DFT results

When a surface O atom (bonded to H and Si, and to In of the adsorbate; donating an H bond to O; 0.3 Å below the adsorbate-free surface's top heavy atom) beside intact adsorbed InMe2Cl on OH-terminated α-cristobalite SiO2(101) bearing 4.9 single Si–OH groups per square nanometer (coverage 0.61 per nm²) is calculated with r²SCAN+rVV10, the bond length O-H is 0.98 Å, the bond length O-Si is 1.66 Å, the bond length O-In (to the adsorbate) is 2.35 Å and the hydrogen-bond length from H to its acceptor (donated to O) is 2.11 Å.

When a surface O atom (bonded to H and Zr, and to Sn of the adsorbate; accepting an H bond from O; 0.4 Å above the adsorbate-free surface's top heavy atom) beside intact adsorbed Sn(NMe2)4 on hydroxylated monoclinic ZrO2(-111), with 4.5 bridging OH per nm² (coverage 0.75 per nm²) is calculated with r²SCAN+rVV10 (remark: a bond of the surface opens), the bond length O-H is 0.96 Å, the bond length O-Zr is 2.17 Å, the bond length O-Sn (to the adsorbate) is 2.27 Å and the hydrogen-bond length from H to its acceptor (accepted from O) is 2.24 Å.

We ran r²SCAN+rVV10 on a surface O atom (bonded to H and Hf, and to In of the adsorbate; 2.1 Å below the adsorbate-free surface's top heavy atom; one of 2 alike) beside intact adsorbed InCl3 on amorphous HfO2 with 6.7 OH per nm² (coverage 0.84 per nm²) (remark: one small patch, and a learned potential made the glass) and found that its bond length O-H is 0.97 Å, its bond length O-Hf is 2.21 Å and its bond length O-In (to the adsorbate) is 2.11 Å.

We ran r²SCAN+rVV10 on a surface O atom (bonded to H and 2 Zn; donating an H bond to O; 0.2 Å above the adsorbate-free surface's top heavy atom) beside reacted iPrOH (split into C3H7O (on Zn) and H (on O)) on hydroxylated (0001) slab of wurtzite ZnO (bridging OH: 5.6 nm⁻²) (coverage 0.92 per nm²) (remark: the slab has an unscreened polarization field; other products may be lower) and found that its bond length O-H is 0.97 Å, its shortest bond length O-Zn is 1.98 Å, its longest bond length O-Zn is 2.06 Å and its hydrogen-bond length from H to its acceptor (donated to O) is 1.86 Å.

We ran r²SCAN+rVV10 on a surface O atom (bonded to H and Al, and to Ta of the adsorbate; level with the adsorbate-free surface's top heavy atom) beside intact adsorbed Ta(NtBu)(NEt2)3 on amorphous Al2O3 surface with OH at an areal density of 7.2 nm⁻² (coverage 0.45 per nm²) (remark: one small patch, and a learned potential made the glass; the surface is metastable, as it has a lower form; at best metastable, as a reacted form is lower) and found that its bond length O-H is 0.96 Å, its bond length O-Al is 1.77 Å and its bond length O-Ta (to the adsorbate) is 2.31 Å.

We ran r²SCAN+rVV10 on a surface O atom (bonded to H and Ta, and to Al of the adsorbate; 1.0 Å below the adsorbate-free surface's top heavy atom) beside the adsorbed product of the step O-H* + AlMe2(OiPr) → O-AlMe(OiPr)* + CH4 on amorphous Ta2O5 surface with OH at an areal density of 4.7 nm⁻² (coverage 0.79 per nm²) (remark: one small patch, and a learned potential made the glass; the surface is metastable, as it has a lower form; the product may have lower forms) and found that its bond length O-H is 0.97 Å, its bond length O-Ta is 2.14 Å and its bond length O-Al (to the adsorbate) is 1.82 Å.